First-principles data

crystal	space group	case	method	result
Mo2P3F3	Cmmm	at 1.5 GPa	GGA-PBE	density of states within about 0.2 eV of the Fermi level 0.395 states/eV per atom
Al (aluminum)	-	-1% biaxial strain in the (001) plane	GGA-PBE	density of states within about 0.2 eV of the Fermi level 0.380 states/eV per atom; mean Fermi velocity 15.05 10⁵ m/s; mean in-plane stress, positive in tension -1.933 GPa
NbTi2HfN4	P4mm	-	PW91	density of states within about 0.2 eV of the Fermi level 0.401 states/eV per atom
TiZrGe2Si2	C2	+2% biaxial strain in the (001) plane	r²SCAN	density of states within about 0.2 eV of the Fermi level 0.330 states/eV per atom; energy relative to the unstrained cell 9.746 meV/atom; mean in-plane stress, positive in tension 4.702 GPa